Within DFT-r2SCAN, an O atom (neighbours Zn at 1.99 Å (which has 4 O), In at 2.04 Å (4 O), In at 2.10 Å (5 O); 2.31 Å from the defect) at an O vacancy (charge +2; the missing O was bonded to 2 In, 1 Ga and 1 Zn; nearest metals In at 2.3 Å, Zn at 2.4 Å, In at 2.4 Å, Ga at 2.7 Å and Zn at 3.2 Å) in non-crystalline InGaZnO4 formed by cooling at 3 kelvin per picosecond (remark: such values missed their lab check; a learned potential made the glass) is found to have a ¹⁷O NMR quadrupolar coupling parameter C_Q of 6.91 MHz and an EFG asymmetry parameter η of 0.20.